{"formula": "slab of Si(110) whose top-layer atoms are each capped with one H", "case": "etch step H2O2(g) → H2O (near the surface, with no covalent bond to it) + O (on the site's own Si and its neighbour Si), with the surface's Si-Si parted (the first reaction of H2O2 near the Si-Si back bond of (*Si)(*SiH)2Si(OH)), A_cell = 1.25 nm²", "xc": "HSE06-D3(BJ)//r²SCAN+rVV10", "remark": "not checked against measurements", "adsorption energy before reaction (negative if bound) [eV]": -0.36, "reaction energy (from the separated reactants to the product) [eV]": -5.14}
{"formula": "α-cristobalite SiO2(101) with 4.9 single Si-OH groups per nm²", "case": "reaction O-GaEt2* + H2O → O-GaEt(OH)* + C2H6 (co-reactant's ligand exchange; following O-H* + GaEt3 → O-GaEt2* + C2H6; the grafted Ga is bonded to one O and one OH of the surface), in-plane supercell area 1.63 nm²", "xc": "ωB97M-V//r²SCAN+rVV10", "remark": "not checked against measurements", "adsorption energy before reaction (negative if bound) [eV]": -0.84, "reaction energy (from the separated reactants to the separated products) [eV]": -0.57, "reaction energy (from the separated reactants to the separated products, at the best site found) [eV]": -1.09, "reaction energy (from the separated reactants to the adsorbed products, before desorption) [eV]": -0.77, "desorption energy of the gaseous product [eV]": 0.20}